Calculated properties

A (11-20) slab of AsBeInTe [R3m] was studied in r²SCAN+rVV10, where its surface energy σ equals 0.6 J m-2.
V7Fe17Ga4Al4 [I4/mmm] (pair: Fe V) was studied in a learned potential, where its ML-potential energy change for the most favourable interchange of two atoms (ML-relaxed cells, not DFT-relaxed) equals -0.08 eV and its MLIP energy of the most stable alternative ordering relative to the crystal (smallest cells, or any cell if clearly below the crystal, relaxed with the MLIP but not DFT) equals -1 meV atom⁻¹.
Within strained cells' stresses (r²SCAN+D4), GeI2La2 [R-3m] (temperature: 900, bands: hse06, carriers: electrons, doping: 19) is found to have a longitudinal elastic stiffness given to AMSET of 37 GPa.
The (12-32) surface of Zn3V2O8 [R-3m] was studied in DFT (r2SCAN) (remark: perhaps lowered by a distortion), where its surface energy σ equals 0.8 J m-2.
O8SeTe3 [P-1] was studied in HSE06+D3, where its calculated minimum direct band gap equals 4.06 eV, its crystallographic density D_x equals 5.67 g/cm³ and its energy relative to competing phases equals -3 meV atom⁻¹.
Ca3AlO [Pm-3m] was studied in DFT (r2SCAN), where its crystallographic density D_x equals 2.42 g/cm³, its energy relative to competing phases equals 13 meV atom⁻¹, its energy of cohesion equals 3.94 eV per atom and its N(E_F) equals 0.54 per eV per atom.
Within r²SCAN+U, Mn2O6Pd [P-31m] is found to have a V/N of 10 A^3/atom.
P2SSc3 [Immm] was studied in phonons alone in PBEsol, at 300 K, where its 300 K mean free path of conduction electrons equals 13.6 nm.
Hg2VO3 [P-1] was studied in DD-r²SCANH with spin-orbit coupling, where its calculated energy gap equals 1.1 eV.
Within DFT (r2SCAN), C6Ca [P6/mmm] is found to have an electrical resistivity of a square nanowire 8 nm wide at 300 K (r2SCAN) of 25.5 uOhm cm.
Al6Ba6O18SrYb2 [Pnnm] was studied in DFT (r2SCAN), where its crystallographic density D_x equals 5.40 g/cm³, its energy relative to competing phases equals 16 meV atom⁻¹ and its energy of cohesion equals 5.94 eV per atom.
CsFe4Te4 [Cmmm] was studied in r²SCAN, from the elastic constants, where its polycrystalline P-wave velocity V_P equals 2.55 km s⁻¹, its v_t (polycrystal) equals 1.46 km s⁻¹ and its Debye temperature θ_D calculated from elastic constants equals 149 K.